We ran HSE06 hybrid DFT on Hg-site In (InHg) (site 1 of 3) in Hg$_5$ZnTe$_6$ in Pmm2, no. 25 (1 in 10) and found that its computed gap between filled and empty levels is 0.000 eV.